{"formula": "CoGaV3Se8", "sg": "R3m, #160", "xc": "r²SCAN", "r2SCAN BTE mean free path Λ50 at 50% thermal conductivity accumulation at 300 K [nm]": 85.2, "four-phonon contribution to the total scattering rate of heat-carrying phonons at 300 K (BTE, r2SCAN) [%]": 3.0}
{"formula": "CH2BN", "sg": "Pmm2, #25", "case": "(0 2 1)-oriented surface", "xc": "r2SCAN+rVV10", "remark": "may be polar", "E_surf [J/m²]": 2.16}
{"formula": "Lu4HfO8", "sg": "Cmcm, #63", "xc": "r²SCAN", "net spin moment [μ_B/atom]": 0.00}
{"formula": "calcium orthovanadate", "sg": "P21/c, #14", "xc": "HSE06", "theoretical Eg [eV]": 5.63, "experiment": "Ca3V2O8 (R3c): optical gap = 3.5 eV (fundamental absorption boundary, optical absorption)"}
{"formula": "MgIn3SnP5", "sg": "C2221, #20", "xc": "r2SCAN+rVV10", "net spin moment [μ_B/atom]": 0.00}
{"formula": "lead zirconate", "sg": "Pbam, #55", "xc": "r2SCANh", "theoretical Eg [eV]": 3.93}
{"formula": "La3Ti2Ge4N11", "sg": "P4, #75", "xc": "r²SCAN", "net spin moment [μ_B/atom]": 0.00}
{"formula": "CaBe2Zn9", "sg": "I41/amd, #141", "case": "(3 0 1)-oriented surface", "xc": "r²SCAN", "E_surf [J/m²]": 1.30}